compound; space group; case; theory; result
rhombohedral cesium rubidium bismuth fluoride (CsRb₂BiF₆); R3, No. 146; biaxially strained by +1% in the (0001) plane; HSEsol; theoretical energy band gap 6.2 eV
orthorhombic scandium gallium aluminum nitride (Sc₄GaAlN₆); Amm2, No. 38; -; DFT-HSE06; formation energy -1.5 eV per atom
tetragonal barium platinum hydride (Ba₂PtH₄); I4/mmm, No. 139; -; PET-OMAD-S (machine-learned potential); "Voigt–Reuss–Hill shear modulus 13.93 GPa; Hill-averaged Young's modulus 37.07 GPa; elastic stiffness constant C11 60.36 GPa; elastic stiffness constant C12 33.01 GPa; elastic stiffness constant C13 20.79 GPa; elastic stiffness constant C33 59.15 GPa"
Co2ZrGe2; I4/mmm; +1.6% biaxial strain in the (110) plane, other dimensions held; DFT-r2SCAN; "DOS within ~0.2 eV of EF 0.550 states/eV per atom; strain energy 9.366 meV per atom; mean in-plane stress (negative in compression) 6.195 GPa"